{"compound": "low quartz (SiO2)", "system": "(Li_i–B_Si) defect complex, q = +1, S = 1/2, approximately C1 symmetry", "method": "DD-PBE0 on HSE06 geometries", "total spin population on the B atoms [electrons]": 0.00, "total spin population on the Li atoms [electrons]": 0.00, "total spin population on the O atoms [electrons]": 1.01, "total spin population on the Si atoms [electrons]": -0.01}
{"compound": "O vacancy with added NH near the interface of amorphous HfO2 on amorphous In2O3", "system": "d_int = 2.4 Å (in a-In2O3, from interface #1)", "method": "TASK", "remark": "one site in one model; a metastable level in HSE06; the glass itself may hold the carrier; the passivant doesn't stay bonded at the defect; the defect moves or rebonds away from this site; includes a wider rearrangement of the stack; the same calculation in HSE06 missed its lab check", "thermodynamic charge-state transition energy (+5/+4) measured from the valence band top of amorphous In2O3 [eV]": 0.62}
{"compound": "gaseous Fe(dmbd)", "system": "name: (2,3-dimethylbutadiene)iron", "method": "G0W0@ωB97X-D3(BJ)//ωB97X-D3(BJ)", "remark": "not checked against measurements", "binding energy of occupied level 25, counted from the highest, with levels of like energy grouped [eV]": 15.8, "binding energy of occupied level 26, counted from the highest, with levels of like energy grouped [eV]": 16.3, "binding energy of occupied level 27, counted from the highest, with levels of like energy grouped [eV]": 19.7, "binding energy of occupied level 28, counted from the highest, with levels of like energy grouped [eV]": 21.3, "binding energy of occupied level 29, counted from the highest, with levels of like energy grouped [eV]": 22.4, "binding energy of occupied level 30, counted from the highest, with levels of like energy grouped [eV]": 23.4}
{"compound": "NiSi", "space_group": "Pnma", "system": "Pt-H pair (Pt on Ni's site and interstitial H), MnP type structure, 96-site supercell, 2.16 Å apart, sharing no host neighbours, H beside 2 Ni", "method": "r2SCAN", "remark": "not checked against measurements", "binding energy (positive for attraction) [eV]": -0.171}
{"compound": "bare Ge(100) slab with p(2×2) dimer buckling", "system": "surface Ge atom (bonded to 3 Ge, and to Al of the adsorbate; 0.2 Å below the adsorbate-free surface's top heavy atom) beside intact adsorbed AlMe2(OiPr), surface coverage 0.78 nm⁻²", "method": "r²SCAN on r²SCAN+rVV10 geometries", "atoms-in-molecules (AIM) charge on Ge in the ground state [e]": -0.34, "Bader charge of Ge with the core hole (hole charge included) [e]": -0.56}
{"compound": "gaseous TiCl3(hfac)", "system": "name: trichloro(hexafluoroacetylacetonato)titanium", "method": "ωB97X-D3(BJ)", "zero-point energy [eV]": 1.979}
{"compound": "a single Pb adatom on monolayer MoSe2", "method": "HSE06//r²SCAN+rVV10", "remark": "the same calculation in r2SCAN+rVV10 missed its lab check on barriers", "lowest hopping diffusion barrier [eV]": 0.149}
{"compound": "H2 on the Al/Ir-terminated (110) surface of IrAl at an initial I coverage of 4.9 atoms nm⁻²", "system": "1.02 nm² surface supercell", "method": "rev-vdW-DF2", "remark": "this method missed its lab check on clean surfaces; it may split as it lands", "chemisorption or physisorption energy (negative if bound) [eV]": -0.07, "change in adsorbate binding energy from the clean surface (positive = weakened, negative = strengthened) [eV]": -0.03}
{"compound": "Ga-Zn-O in the amorphous phase (Ga:Zn at. ratio 1:2)", "system": "O atom (bonded to 2 Ga and 2 Zn; 3.40 Å from the defect) at an O vacancy holding two H (charge +2; as one H on metal and a hydroxyl; the missing O was bonded to 2 Ga and 1 Zn; nearest metals Ga at 1.9 Å, Ga at 1.9 Å, Ga at 2.9 Å, Zn at 3.0 Å and Zn at 3.3 Å)", "method": "r2SCAN", "remark": "not checked against measurements; a learned potential made the glass; without the cell's charged background, about 0.2 eV higher per unit of positive charge; with the core hole its sign may differ", "O 1s XPS binding energy shift (initial-state approximation) referenced to the mean of all O sites in the defect-free film [eV]": 1.18, "O 1s binding energy shift in the initial-state approximation, relative to the same atom without the defect [eV]": 0.36}
{"compound": "amorphous Ga-Zn oxide (Ga:Zn = 1:5)", "system": "H atom (neighbours Zn at 1.68 Å (which has 3 O), Zn at 1.73 Å (3 O); nearest O at 2.53 and 2.75 Å) at an O vacancy holding one H (charge -1; as H on metal; the missing O was bonded to 4 Zn; nearest metals Zn at 1.6 Å, Zn at 1.7 Å, Zn at 1.7 Å, Zn at 2.2 Å and Zn at 3.5 Å)", "method": "LAK on r²SCAN geometries", "remark": "such values missed their lab check, which had only other elements; a learned potential made the glass; metals trap two of the electrons, and in HSE06 such forms are almost never as stable as charge +1", "NQCC C_Q for ²H [MHz]": -0.040, "quadrupolar asymmetry parameter ηQ": 0.63}
{"compound": "RuOF4 on F-precovered Ru(0001) (11.8 F/nm²)", "system": "1.02 nm² surface supercell", "method": "optB88-vdW//rev-vdW-DF2", "remark": "the same calculation in rev-vdW-DF2 missed its lab check on clean surfaces; it binds differently on the clean surface", "change in adsorbate binding energy from the clean surface (positive = weakened, negative = strengthened) [eV]": 4.32}
{"compound": "initially bare Si(111), with adatoms and rest atoms (2×2), after adsorbing 7.8 HF per nm²", "system": "reaction HF(g) → HF(surface, split or whole), 1.53 nm² cell", "method": "rev-vdW-DF2//r²SCAN+rVV10", "remark": "r2SCAN+rVV10 missed its lab check on metals; a rebuilt layer, which a real surface needn't reach", "mean energy of reaction for building up this coverage from zero [eV]": -2.08, "mean ΔE_rxn from 5.9 nm⁻² up to this coverage [eV]": -0.69}
{"compound": "an Al dangling bond (backed by three N) with Mg in place of the Al near the interface of Si3N4 on the polar faces of Al0.25Ga0.75N", "system": "0.7 Å into the Al0.25Ga0.75N from interface 1, the metal face, (0001), of Al0.25Ga0.75N against Si3N4", "method": "HSE06", "remark": "one site in one model", "net spin magnetic moment in charge state -2 [μB]": 0.00, "shortest bond distance from the Mg atom, to a neighbouring N, charge state -2 [Å]": 2.022, "intrinsic atomic orbital (IAO) partial charge of Mg in charge state -2 [e]": 1.54}
{"compound": "diffusion of the pair of substitutional In and a vacancy on Al sites along the Σ3 (112)[1-10] symmetric tilt grain boundary in L12 Al3Sc", "method": "PBEsol", "remark": "not checked against measurements", "segregation energy of the defect from the Al3Sc lattice interior (negative = trapped at the boundary) [eV]": -0.35}
{"compound": "baddeleyite (ZrO2)", "system": "C_i, total magnetization (μB): 0 for q = 0, 1 for q = -1, metastable minimum for q = 0", "method": "r2SCAN", "remark": "one charge is never the lowest (negative U); such values missed their lab check", "lattice relaxation energy in charge state 0, starting from the relaxed structure of charge state -1 [eV]": 1.38, "Huang-Rhys parameter for charge state 0, from the relaxed geometry of charge state -1": 37, "1D effective phonon energy ħΩ, charge 0, 0/-1 CCD [meV]": 32, "lattice relaxation energy in charge state -1, starting from the relaxed structure of charge state 0 [eV]": 1.29, "Huang-Rhys parameter for charge state -1, from the relaxed geometry of charge state 0": 30, "1D effective phonon energy ħΩ, charge -1, 0/-1 CCD [meV]": 38}
{"compound": "tetragonal (P42/nmc) HfO2 with Sc on 6.25% of the cation sites and V on 6.25% of the cation sites", "system": "stress-free, one quasi-random Hf28Sc2V2O64 cell", "method": "r²SCAN+rVV10", "remark": "the tetragonal cell is distorted, and is tetragonal only on average", "volume per cation site [Å3]": 32.99}